Task: estimate the r2SCAN result for an O atom (bonded to 3 Ga; 2.36 Å from the defect) at an O vacancy (charge 0; the missing O was bonded to 4 Ga; nearest metals Ga at 1.5 Å, Ga at 2.0 Å, Ga at 2.3 Å, Ga at 2.4 Å and Ga at 3.3 Å) in amorphous indium gallium oxide with an atomic In:Ga ratio of 1:5 (remark: such values missed their lab check; a learned potential made the glass).
Answer: C_Q (e²qQ/h) of ¹⁷O 6.23 MHz and EFG asymmetry parameter η 0.57

Q: What does r2SCAN + T-matrix and Boltzmann transport give for Au on Ga's site in wurtzite GaN (P63mc) (charge -2, no free-carrier scattering, averaged over directions) (remark: this method missed its lab check on dopants that give free carriers; the defect's scattering is probably a little low)?
A: The defect density required to reduce the lattice thermal conductivity by 10% at 300 K is 1.6e+18 cm^-3 and the defect density required to reduce the lattice thermal conductivity by 50% at 300 K is 3.1e+19 cm^-3.

Task: estimate the optB88-vdW//rev-vdW-DF2 result for the bond-breaking step that turns adsorbed CHN(CH)CH2CH2N into adsorbed CHN(CH)CH2CHN plus hydrogen adatom on Co/Si-terminated CoSi2(110) (remark: not checked against measurements).
Answer: reaction energy relative to isolated adsorbed species, without coadsorbate interactions 0.98 eV

Q: What does rev-vdW-DF2 give for the reaction Hf(NH2)(HF)F* → Hf(NH2)F* + HF* on Hf/N-terminated HfN(100) (remark: freeing the products takes more than this barrier; a reactant or product has no intact minimum)?
A: The d(Hf–F) at the transition state for the bond being cleaved is 3.51 Å, the imaginary frequency of the transition state (magnitude, rigid slab) is 38 cm^-1, the q_Bader(ads) at the TS is -0.31 e and the ZPE difference between transition state and initial state is 0.00 eV.

Task: estimate the r2SCAN result for Co at the coincidence interface of Ir(111) with β-Si3N4(0001) (one solute atom per 1.60 nm², matched at 25:3 surface cells, rotated by 30°, Si3N4 strained by 3.2% and 3.2%) (remark: not checked against measurements; an idealized interface, with no sites tried inside the Si3N4).
Answer: E_seg,min (from a bulk Ir substitutional site, negative if bound) -0.45 eV

Q: What does ωB97X-D3(BJ) give for the transition state of the gas-phase silylation Cu(dmap)2 + SiHCl3 → Cu(SiCl3)(dmap) + Hdmap (doublet path, step 2 of 2; Hdmap: 1-dimethylamino-2-propanol, dmap: 1-dimethylamino-2-propoxide)?
A: The length of the Cu–N bond that is cleaved in the reaction is 2.04 Å, the MBO of the Cu–N bond that breaks in the reaction is 0.81, the length of the H–Si bond that is cleaved in the reaction is 2.25 Å, the MBO of the H–Si bond that breaks in the reaction is 0.30, the Cu–Si separation for the bond created by the reaction is 3.10 Å and the MBO(Cu–Si) for the bond formed during the reaction is 0.17.

Q: What does r2SCAN + harmonic transition-state theory give for diffusion of interstitial Ar in TiC (Fm-3m) (Ar_C at rest (C ejected), p(Ar) = 1 bar, infinite dilution, compound formation suppressed) (remark: not checked against measurements; the lowest interstitial has a host atom off its site, which may take a high barrier to reach; the small cell strains the saddle, raising its energy; a lower path may have been missed)?
A: The base-10 logarithm of the permeability in atoms per meter per second at 100 °C is -185.3, the base-10 logarithm of the permeability in atoms per meter per second at 400 °C is -95.3 and the base-10 logarithm of the permeability in atoms per meter per second at 800 °C is -53.5.

Task: estimate the harmonic transition-state theory on optB88-vdW//rev-vdW-DF2 result for the reaction Co(iPr-dad)2* → Co(CH3CH(CH3)NCHCNCH(CH3)CH3)(iPr-dad)* + H* on Co/Si-terminated CoSi(100) precovered with 10.2 H per nm² (1.56 nm² cell, iPr-dad: 1,4-diisopropyl-1,4-diazabutadiene) (remark: the same calculation in rev-vdW-DF2 missed its lab check on clean surfaces' barriers; may be too fast, as any rise to the separated fragments isn't counted).
Answer: log10(k_1/s⁻¹), forward step, T = 200 °C -4.3, log10(k_1/s⁻¹), forward step, T = 300 °C -1.4 and log10(k_1/s⁻¹), forward step, T = 400 °C 0.7

Task: estimate the r2SCAN + transition-state theory result for interstitial O in amorphous In2O3 (mean over sites) (remark: a learned potential made the glass; not checked against measurements; it may sooner change its charge at most sites; a lower hop is often missed).
Answer: log10 k_hop, O-O bond passing to a different O pair via the lowest barrier, k in s⁻¹, q = 0, 100 °C 0.3, log10 k_hop, O-O bond passing to a different O pair via the lowest barrier, k in s⁻¹, q = 0, 250 °C 3.9 and log10 k_hop, O-O bond passing to a different O pair via the lowest barrier, k in s⁻¹, q = 0, 400 °C 5.9

Q: What does r2SCAN-D4//ωB97X-D3(BJ) give for the gas-phase dissociative electron attachment e⁻ + GaH2(hmds) → GaH(hmds) + H⁻ (hmds: bis(trimethylsilyl)amido) (remark: not checked against measurements)?
A: The thermochemical threshold at 0 K is 2.57 eV.

Task: estimate the ωB97M-V/SMD//B3LYP-D4 result for the aqueous reaction Si(OH)3-NHSi(NH2)3 + HF2⁻ (Si–N scission, SiN_x cluster model) (3 additional explicit H₂O, etchant at 1 mol L⁻¹, associative reaction path) (remark: this method missed its lab check; ωB97M-V's Si-N barriers are far below those from measured etch rates).
Answer: gas-phase electronic term ΔE‡_gas of the Gibbs energy of activation at 25 °C -30.1 kJ/mol, implicit-solvent correction to the activation free energy at 25 °C 83.1 kJ/mol, ΔZPVE term in ΔG‡ (25 °C) 2.0 kJ/mol, thermal enthalpy contribution to the Gibbs free energy of activation at 25 °C -2.7 kJ/mol and −TΔS‡ at 25 °C 5.3 kJ/mol

Q: What does LAK on r2SCAN geometries give for a Zn atom (bonded to 5 O at 1.94 to 2.23 Å) in amorphous In-Ga-Zn oxide (In:Ga:Zn = 1:4:1) (defect-free, quenched sample 6) (remark: such values missed their lab check; a learned potential made the glass)?
A: The ⁶⁷Zn quadrupole coupling C_Q (eQV_zz/h) is 13.3 MHz.

Q: What does HSE06 give for Te on P's site next to a vacancy of P in zinc-blende GaP (F-43m) (charge +1, spin 1/2, about C1 symmetry, nucleus: P with 4 Ga at 2.33 to 2.37 Å, 2.37 Å from the atom with the most spin) (remark: this charge is never the stable one; the isotropic part lacks core polarization)?
A: The isotropic ³¹P hyperfine coupling constant is 108 MHz and the ³¹P dipolar HFC A_dip (A∥ = A_iso + 2A_dip) is 18.2 MHz.

Q: What does DD-PBE0 on HSE06 geometries give for Si on Hf's site next to W on Hf's site in HfZrO4 (Pc) (polar orthorhombic phase, Hf and Zr in alternate (001) planes, charge -1, spin 3/2, about C1 symmetry, nucleus: Si with 4 O at 1.65 to 1.68 Å, part of the defect, 3.91 Å from the atom with the most spin) (remark: the isotropic part lacks core polarization)?
A: The Fermi-contact hyperfine coupling a for silicon-29 is -0.48 MHz and the anisotropic part b of the silicon-29 hyperfine interaction (where A∥ = a + 2b) is -0.23 MHz.

Task: estimate the r2SCAN+rVV10//rev-vdW-DF2 result for decomposition of adsorbed Mo(CH2CHCHCH2)3 to adsorbed Mo(CH2CHCHCH2)2 and adsorbed CH2CHCHCH2 on Mo(110) with 11.4 preadsorbed O atoms per nm² (slab area 1.75 × 10⁻¹⁴ cm² per cell) (remark: the same calculation in rev-vdW-DF2 missed its lab check on clean surfaces' barriers; the layer has a lower arrangement that the search missed; the barrier may be far too high, as the path may not begin at the reactant's lowest pose; the layer rearranges into a higher form than its reference, and a lower one may exist; any barrier to entering the layer is left out; only an estimate, as no saddle converged).
Answer: transition-state energy referenced to the vapor-phase reactant -0.49 eV

Task: estimate the HSE06 result for O-site N near the a-Al2O3/a-InGa3Zn2O8 interface (0.7 Å into the amorphous Al2O3 from interface 1, at a site bonded to 3 Al, Fermi level at the VBM of amorphous InGa3Zn2O8, against N2 molecules and O2 molecules) (remark: one site in one model; not checked against measurements).
Answer: formation energy (q = 0) 5.22 eV and formation energy (q = -1) 7.35 eV

Task: estimate the rev-vdW-DF2 result for the bond-breaking step HCOOH* → HCOO* + H* on chlorine-precovered rhodium (211), 5.6 Cl nm⁻² (slab area 1.07 × 10⁻¹⁴ cm² per cell) (remark: not checked against measurements).
Answer: reaction energy relative to isolated adsorbed species, without coadsorbate interactions -0.15 eV

Q: What does r2SCAN give for Ag on Mg's site in MgO (Fm-3m) (charge -1) (remark: such values missed their lab check)?
A: The initial-state O 1s core-level binding-energy shift relative to the perfect crystal, averaged over 6 atoms 2.3 Å from the defect center is -0.71 eV.

Q: What does r2SCAN+rVV10 give for the etch step (*O)SiF3 + H2O(g) → *OH + SiF3(OH)(g) (H2O breaking the last Si-O back bond; once the site has reacted with 2 HF) on SiO2 (amorphous, free surface OH: 1.4 nm⁻²) (scission of the 1.59 Å bond at the Si with starting bonds Si-F 1.56, 1.57, 1.58 Å and Si-O 1.59 Å, in-plane cell area 1.45 nm²) (remark: one patch of a glass that a learned potential made; one site of one small amorphous model; the surface is metastable, as it has a lower form)?
A: The barrier ZPE correction (referenced to the adsorbed initial state) is -0.14 eV, the ΔZPE (separated reactants → TS) is -0.01 eV, the ZPE correction to E_ads (before reaction) is 0.13 eV and the change in zero-point energy from isolated reactants to isolated products is 0.03 eV.

Q: What does LAK on r2SCAN geometries give for a Ga atom (bonded to 5 O; 3.13 Å from the defect) at an O vacancy holding one H (charge +1; as H on metal; the missing O was bonded to 1 In, 1 Ga and 1 Zn; nearest metals Ga at 1.8 Å, Zn at 1.9 Å, In at 2.3 Å, Ga at 3.2 Å and Ga at 3.5 Å) in In-Ga-Zn oxide (amorphous, 3:2:1 metal atomic ratio) (remark: such values missed their lab check; a learned potential made the glass)?
A: The C_Q(⁷¹Ga) is -23.4 MHz.

Q: What does r2SCAN give for a single H atom inserted into amorphous W4N (in one simulation cell, at the energetically most favorable site, 1.87, 1.87 and 1.94 Å from neighboring W atoms) (remark: a learned potential made the glass)?
A: The vibrational frequency ν_min of H (lowest of 3 modes, fixed host) is 590 cm^-1, the vibrational wavenumber of H in the frozen host (intermediate of three modes) is 1299 cm^-1 and the vibrational frequency ν_max of H (highest of 3 modes, fixed host) is 1524 cm^-1.

Task: estimate the LAK on r2SCAN geometries result for an O atom (bonded to 4 Zn; 2.93 Å from the defect) at an O vacancy holding one H (charge +1; as H on metal; the missing O was bonded to 2 In and 2 Zn; nearest metals Zn at 1.9 Å, In at 2.2 Å, In at 2.4 Å, Zn at 2.7 Å and Zn at 3.6 Å) in amorphous indium zinc oxide with an atomic In:Zn ratio of 1:5 (remark: such values missed their lab check; a learned potential made the glass).
Answer: C_Q (e²qQ/h) of ¹⁷O 1.68 MHz

Task: estimate the DD-r2SCAN result for Y on Al's site next to a vacancy of Al in alpha-Al2O3 (R-3c) (in its lowest form at each charge) (remark: not checked against measurements).
Answer: relaxation volume in charge state -1 with the Fermi level at the valence band maximum 15.6 Å^3, relaxation volume for q = -1, E_F at the CBM 7.6 Å^3, formation energy shift per percent of tensile biaxial (001) strain, q = -1, at E_F = E_V -379 meV/%, rate of change of the formation energy with uniaxial-stress tensile strain along [100], q = -1, Fermi energy at the valence band edge, lowest value over orientations -222 meV/% and formation energy change per unit tensile strain under [100] uniaxial stress, highest value over orientations, q = -1, E_F at the valence band maximum -39 meV/%

Q: What does RPBE give for Ni at the Σ7 (0001) twist grain boundary in hcp Ru (one solute atom per 1.33 nm²) (remark: the same calculation in r2SCAN missed its lab check)?
A: The E_seg,min (from a bulk Ru substitutional site, negative if bound) is -0.36 eV.

Q: What does HSE06 give for the point defect Au_{Zr} in m-ZrO2 (M_tot = 0 μ_B at q = -1, M_tot = 1 μ_B at q = -2) (remark: such energies were too low in their lab check)?
A: The vertical emission energy for radiative capture of an electron by the defect in charge state -1 is 0.64 eV and the vertical optical transition energy for electron ionization at q = -2 is 3.30 eV.

Q: What does ωB97M-V/SMD//B3LYP-D4 with no outer waters give for the monoanion [Hg(C3H2O4)(OH)(H2O)]⁻ in water solution (T-shaped, singlet, ligand bound by 1 carboxyl O; ligand, in any protonation state: malonate)?
A: The HOMO energy is -9.694 eV, the LUMO eigenvalue (state may have diffuse character) is 0.322 eV, the continuum solvation energy is -301.4 kJ/mol and the dipole moment relative to the centre of mass is 18.11 D.

Q: What does r2SCAN give for an O atom (bonded to 2 In, 1 Ga and 1 Zn; to 2 In and 1 Zn without the defect; 3.14 Å from the defect) at an O vacancy (charge +2; the missing O was bonded to 3 In; nearest metals In at 2.2 Å, In at 2.4 Å, In at 2.7 Å, Ga at 2.8 Å and Zn at 3.3 Å) in In-Ga-Zn oxide (amorphous, 2:3:1 metal atomic ratio) (remark: such values missed their lab check; a learned potential made the glass; the sign means little, as η is near 1)?
A: The C_Q (e²qQ/h) of ¹⁷O is -2.88 MHz and the EFG asymmetry parameter η is 0.98.

Q: What does HSE06 give for Fe on Ge's site in diamond-cubic Ge (Fd-3m) (at the measured lattice, charge -2, spin 2, about D2d symmetry, nucleus: Ge with 4 Ge at 2.43 to 2.46 Å, 4.01 Å from the atom with the most spin, mean of 4 alike) (remark: the isotropic part lacks core polarization)?
A: The isotropic ⁷³Ge hyperfine constant is -1.71 MHz and the b(⁷³Ge) (hyperfine tensor with A∥ = a + 2b) is -0.07 MHz.

Q: What does RPBE ΔSCF on r2SCAN+rVV10 geometries give for a C atom (in C2H5Zn; bonded to 3 H and C) of the adsorbed product of the step ZnEt2 → ZnEt* + Et* on clean Ag(111) surface (adsorbate coverage of 0.87 per nm²) (remark: its lab check passed, but had no case like this; the product may have lower forms; a charge-transfer final state, so the main line may lie higher)?
A: The E_B(C 1s) (E_F = 0, calibrated to one experimental line) is 284.56 eV.

Q: What does DD-PBE0 on HSE06 geometries give for the point defect Fe_{B} in BN (F-43m) (q = 0, S = 5/2, approximately T_d symmetry)?
A: The N↑ − N↓ summed over all B atoms is 0.17 electrons, the N↑ − N↓ summed over all Fe atoms is 3.91 electrons and the N↑ − N↓ summed over all N atoms is 0.92 electrons.

Q: What does r2SCAN+rVV10 give for the band of the Mo-Cl stretch of Cl bonded to Mo (mixed with the skeletal bend at Mo bonded to Cl and three O; one mode per cell) at the reacting site after the step O-H* + MoO2Cl2 → O-MoO2Cl* + HCl on GaAs(110), with one OH on each top Ga and one H on each top As (1.4 nm² cell) (remark: the product may have lower forms)?
A: The harmonic frequency ω is 446 cm^-1 and the harmonic band position after H → D exchange is 448 cm^-1.

Q: What does r2SCAN give for an In atom (bonded to 5 O; to 6 O without the defect; 2.13 Å from the defect) at an O vacancy (charge +2; the missing O was bonded to 3 In; nearest metals In at 2.1 Å, In at 2.2 Å, In at 2.4 Å, Ga at 3.2 Å and In at 3.3 Å) in non-crystalline InGaZnO4 (remark: such values missed their lab check, which had only other elements; a learned potential made the glass)?
A: The quadrupole coupling constant C_Q of ¹¹⁵In is -171 MHz and the EFG asymmetry parameter η is 0.00.